| crystal | case | theory | remark | result |
|---|---|---|---|---|
| free pair of neutral sulfur and cobalt atoms | lowest electronic state found, relative to the separated-atom limit | scalar-relativistic CCSD(T) | not checked against measurements; less sure, as one determinant describes the pair poorly | interatomic potential at 0.35 Å 2294.0 eV; interatomic potential at 1.8 Å -2.722 eV |
| α-quartz SiO2 | nearest-neighbor P_Si–As_Si pair, charge +1, spin 1/2, about C1 symmetry, nucleus: O with 1 Si at 1.64 Å and 1 As at 1.72 Å, 1.72 Å from the atom with the most spin | HSE06 | this charge is never the stable one | p-projected spin magnetization within the atom's PAW sphere 0.030 electrons |
| freestanding (10-10)-oriented film of wurtzite ZnO (P63mc, 6 cation layers thick) | both in-plane lattice parameters strained by -2%, bare faces | one-shot HSE06 on r²SCAN+rVV10 orbitals and geometries | not checked against measurements; the k-mesh can miss a band edge | bulk-referenced electron affinity (average of the two surfaces) 4.75 eV |
| amorphous In-Ga-Zn oxide (In:Ga:Zn = 2:3:1) | O atom (bonded to 2 In and 1 Ga; 2.25 Å from the defect) at an O vacancy holding two H (charge +2; as one H on metal and a hydroxyl; the missing O was bonded to 2 In, 1 Ga and 1 Zn; nearest metals Ga at 1.8 Å, In at 2.2 Å, Zn at 2.5 Å, In at 2.5 Å and In at 3.6 Å) | LAK on r²SCAN geometries | such values missed their lab check; a learned potential made the glass | nuclear quadrupole coupling constant C_Q of ¹⁷O 5.04 MHz |
| interstitial O at the Σ5 (210)[001] symmetric tilt grain boundary in fluorite NiSi2 | areal solute density 1/1.30 nm⁻² | RPBE | not checked against measurements; the cut leaves faces that lie above the crystal's plain ones | change in Griffith work of interfacial separation per solute atom (Rice-Wang, negative if embrittling), solute at the energetically preferred site on either fracture surface -1.07 eV |
| reaction in water in which the ClO⁻ anion oxidizes the Ge–H bond of the Ge cluster model GeH(GeH3)2-H | oxidation in a single elementary step, 1 molar etchant, 3 more waters included explicitly | LC-ωPBE-D3(BJ)/SMD//B3LYP-D4 | this method missed its lab check; the change with temperature is unreliable; B3LYP-D4 and ωB97M-V disagree, so the saddle may be misplaced; ωB97M-V's barriers for Ge and SiGe are far above those from measured etch rates | base-10 logarithm of the per-bond Eyring rate in s⁻¹ at 80 °C and an etchant concentration of 1 mol L⁻¹ -11.2 |
| alpha-Ti3SiC2 | - | PBEsol + Boltzmann transport | the same calculation in r2SCAN missed its lab check | electron-phonon resistivity at 373 K along [100] 19.2 μΩ cm; c-axis phonon-limited resistivity at 373 K 26.0 μΩ cm; direction-averaged phonon-limited resistivity at 373 K 21.0 μΩ cm |
| Si dangling bond (backed by three N) near the interface of SiO2 on Si3N4 | 6.8 Å deep in a-Si3N4, measured from interface 1 | HISS | one site in one model; a nearby site is lower; a lower state of another sort isn't counted; the same calculation in HSE06 missed its lab check | defect effective U parameter centered on charge state 0 -0.24 eV |